## Cl2N2SbV, 2D form, +1.6% in-plane biaxial strain
LDA results
DOS near EF (about ±0.2 eV): 0.345 states/eV per atom

## ordered ScSe0.75S0.25 (Pm-3m, No. 221)
WC results
remark: doubtful
DOS near EF (about ±0.2 eV): 0.560 states/eV per atom

## InBP2 (P-4m2)
optB86b-vdW results
DOS near EF (about ±0.2 eV): 0.054 states/eV per atom

## Ti3MoN2 (titanium molybdenum nitride) (Imm2, No. 44), +3% uniaxial deformation along [001], cell otherwise fixed
r²SCAN results
DOS near EF (about ±0.2 eV): 0.670 states/eV per atom
strain energy: 8.654 meV atom⁻¹
longitudinal stress in uniaxial tension (+) or compression (−): 7.531 GPa